* pristine Ta(110), surface Ta atom (bonded to 10 Ta, and to N of the adsorbate; level with the adsorbate-free surface's top heavy atom; one of 3 alike) beside the adsorbed product of the step NH2* → NH* + H* (earlier: NH2 is adsorbed alone), surface coverage 0.81 nm⁻²: RPBE ΔSCF on r2SCAN+rVV10 geometries (remark: the product may have lower forms) E_B(Ta 4f7/2) (E_F = 0, calibrated to one experimental line) 22.04 eV, Ta 4f7/2 core-level shift with respect to the substrate line 0.47 eV
* clean c-TaN(100) with a distorted structure, surface Ta atom (bonded to 5 N, and to O and C of the adsorbate; 0.6 Å below the adsorbate-free surface's top heavy atom; one of 2 alike) beside intact adsorbed W(CO)6, surface coverage 0.65 nm⁻²: RPBE ΔSCF on r2SCAN+rVV10 geometries (remark: its lab check passed, but had no case like this; the thin slab distorts; the surface is metastable, as it has a lower form; a lower magnetic state wasn't used; the slab is probably too thin, so it may be 0.4 eV off; its calibration, in a metal, may not carry over) E_B(Ta 4f7/2) (E_F = 0, calibrated to one experimental line) 23.97 eV